Computed values

We ran r2SCAN+rVV10 on the clean Al(100) surface after uptake of 9.4 N atoms/nm² (cell area 1.27 nm²) (remark: a rebuilt layer, which a real surface needn't reach; from a provisional projection) and found that its back-bond strength as mean ICOHP before modification, Al–Al bonds that stay intact at surface Al bonding to 1 added N is -1.76 eV and its post-modification mean ICOHP of surviving Al-Al back bonds at surface Al bonded to 1 added N is -1.56 eV.